{"compound": "Cd4PbTe5", "space_group": "Imm2", "method": "GGA-PBEsol", "formation energy from the elements [eV/atom]": -0.3}
{"compound": "Ga2MoNb2", "space_group": "P4/mbm", "system": "(101) surface, 10.9 Å thin film", "method": "r2SCAN meta-GGA", "mean NN distance [Å]": 2.567, "film thickness measured between the outermost atomic centers [Å]": 10.29, "minimum interatomic distance [Å]": 2.442}
{"compound": "Nb3Mn8Si", "space_group": "P3m1", "method": "r2SCAN meta-GGA", "remark": "doubtful", "a [Å]": 4.938, "unit-cell parameter c [Å]": 7.727}
{"compound": "Zn3La2Mg3", "space_group": "R3m", "system": "(11-20) surface, 12.5 Å thin film", "method": "r2SCAN+SOC", "WF [eV]": 3.4}
{"compound": "HgCu2SiS3Se", "space_group": "Cm", "system": "(010) surface, 3.9 Å thin film", "method": "MS0", "remark": "doubtful: it includes the strain energy of another functional's geometry", "surface energy per unit area [J/m²]": 0.3}
{"compound": "Ga3PtBa", "space_group": "I4mm", "system": "(100) surface, 11.2 Å thin film", "method": "r2SCAN meta-GGA", "surface energy per unit area [J/m²]": 0.9}
{"compound": "AlHf4C2Se", "space_group": "P-6m2", "system": "neutral V_{Al}, pure-element reservoirs, 32-atom supercell", "method": "GGA-PBEsol", "defect formation enthalpy ΔHf [eV]": 2.9}
{"compound": "SnIn2Ag7", "space_group": "Cm", "method": "r2SCAN meta-GGA", "formation energy from the elements [eV/atom]": 0.0}
{"compound": "AuNbHf", "space_group": "P4/nmm", "method": "SevenNet-0 (machine-learned potential)", "atomic volume [Å³/atom]": 19}
{"compound": "ZnCa2O3", "space_group": "Immm", "system": "neutral V_{O} (site 1 of 2), periodic cell with 30 atoms", "method": "HSE06 hybrid DFT", "average nearest-neighbor outward relaxation at the defect site [Å]": 0.021, "largest host-atom relaxation distance [Å]": 0.253}
{"compound": "Ti5Ge3", "space_group": "P63/mcm", "system": "Ta_{Ge}, 1 out of 12", "method": "HSE06 hybrid DFT", "N(E) within ~0.4 eV of EF [states/eV per atom]": 0.490}
{"compound": "MoVS4", "space_group": "C2/m", "system": "sheet, 2 layers", "method": "r2SCAN+D3(BJ)", "mean NN distance [Å]": 2.355, "height difference Δz between the highest and lowest atoms [Å]": 9.052, "average interlayer spacing [Å]": 6.022}
{"compound": "VMg6CaO8", "space_group": "P4/mmm", "system": "neutral vanadium antisite on the magnesium site (site 2 of 3), periodic cell with 32 atoms", "method": "SCAN0", "calculated largest energy gap near the Fermi level [eV]": 3.673, "calculated HOMO-LUMO gap [eV]": 3.673, "net μ_spin per cell [μB]": 9, "highest spin magnetic moment among all atomic sites [μB]": 2.660}
{"compound": "Pt2AgS3", "space_group": "P-3m1", "method": "TPSS", "remark": "doubtful: it includes the strain energy of another functional's geometry", "formation energy from the elements [eV/atom]": -0.2}
{"compound": "Zr2SO3I4", "space_group": "P1", "method": "rev-vdW-DF2", "remark": "doubtful: it relaxed to a cell whose proportions differ from the given one's by over 8%", "enthalpy of mixing ΔH_mix from the P-1 end members ZrS2I2 and ZrO2I2 [meV atom⁻¹]": -34.74}
{"compound": "hR6-CaSi2", "system": "(11-20) surface, 7.7 Å thin film", "method": "mBEEF", "WF [eV]": 3.7}
{"compound": "CoMn2O6", "space_group": "C2/m", "system": "two-dimensional (2D) nanosheet, 2 monolayers", "method": "rVV10", "remark": "not the ground state", "net spin moment [Bohr magnetons per atom]": 0.7}
{"compound": "Sn2InCu6Pd6", "space_group": "C2/m", "method": "WC", "N(E) within ~0.4 eV of EF [states/eV per atom]": 0.394}
{"compound": "TiPSe", "system": "(001)-oriented slab, roughly 12 angstroms thick, using the ordered phase's crystallographic axes, outermost selenium atoms replaced by sulfur", "method": "GGA-PBEsol", "WF [eV]": 5.1}
{"compound": "SnInCu2", "space_group": "Pmmn", "system": "(100) surface, 6.1 Å thin film", "method": "HSE06 hybrid DFT", "remark": "doubtful", "N(E) within ~0.2 eV of EF [states/eV per atom]": 0.279}
{"compound": "Ti2Ta2Ru3Cu", "space_group": "R3m", "method": "GGA-PBEsol", "remark": "without LO-TO splitting", "ω_max(Γ) [cm⁻¹]": 245}
{"compound": "ZnTi5Sb2", "space_group": "I4/mcm", "method": "PET-OMAD-S (machine-learned potential)", "lowest optical phonon frequency at Γ (imaginary shown as negative) [cm⁻¹]": 73.39}
{"compound": "hP12-WB2", "system": "Ni_{W}, 1 out of 16", "method": "r2SCAN meta-GGA", "a [Å]": 3.007, "unit-cell parameter c [Å]": 13.95, "mean dopant-site bond length (CN = 10) [Å]": 2.373, "volume change per atom [%]": -0.343}
{"compound": "PbS", "space_group": "P63/mmc", "system": "(11-20) surface, 12.2 Å thin film", "experiment": "PbS (Fm-3m): electron affinity 4.6 eV (300 K)", "method": "revTPSS", "electron affinity [eV]": 3.6}